Computed values

At the DFT (r2SCAN) level, Mo9Si (P21/c) shows a V/N of 15 Å^3/atom.

According to DFT (r2SCAN), GaGe3N5 (Pm) has a V/N of 12 Å^3/atom.